Simulation summary

At the DD-RSH-CAM level, a Bi_Ga center in wurtzite gallium nitride (P6_3mc, #186) (remark: spin-orbit coupling matters here, and is left out) shows a (+1/+2) defect level above the top of the valence band of 1.82 eV, a (+1/+2) defect level below the bottom of the conduction band of 1.81 eV, a (0/+1) defect level above the top of the valence band of 2.50 eV and a (0/+1) defect level below the bottom of the conduction band of 1.13 eV.
According to TASK, missing O atom near the interface of amorphous HfO2 with amorphous InGaZnO4 (interface 2, depth 2.0 Å into a-InGaZnO4, CN(Ga) = 2, CN(In) = 1, CN(Zn) = 1) (remark: one site in one model; the glass itself may hold the carrier; a nearby site is lower; a lower state of another sort isn't counted; not converged with the cell's size; a lower structure may be missing; the same calculation in HSE06 missed its lab check) has a (+2/0) charge transition level above the VBM of amorphous InGaZnO4 of 2.26 eV.
According to DFT (PBEsol), aluminum atoms randomly occupying tantalum lattice sites in tantalum nitride (P-6m2, #187) (2.9 defects per 100 lattice sites, i.e. 6% of the Ta sublattice) has a density of states at the Fermi level of 0.24 states/(eV atom).
According to TASK on r2SCAN geometries, Si3Ge (P-4m2) at a substitutional B doping level of 1.5×10²¹/cm³ (12.5% of Ge positions) (ordered alloy, neutral dopants in a periodic supercell, undoped r2SCAN lattice parameters, without SOC) (remark: the same calculation in HSE06 missed its lab check) has a m*_h,opt of 0.346 mₑ and a Drude plasma frequency of 2.45 eV.